First-principles data

Compound & System & Theory & Remark & Energy change on co-adsorbing the two unreacted molecules (negative means bound) [eV] & Energy of reaction for the most favourable site examined, with reactants and products at infinite separation [eV] \\
\hline
amorphous SiO$_{2}$ functionalized with Si-CH$_{3}$ at 4.1 groups per nm² & etch step (*O)2Si(CH3)2 + HF(g) + H2O(g) → (*O)2SiF(CH3) + CH4(g) + H2O(g) (HF replacing CH3, with H2O as the proton's relay), Si site with initial bond lengths Si-O 1.64, 1.65 Å and Si-C 1.84, 1.85 Å, breaking the 1.85 Å bond, 1.45 nm² cell & RPBE//r²SCAN+rVV10 & not checked against measurements; one patch of a glass that a learned potential made; one site of one small amorphous model & -0.42 & -2.58 \\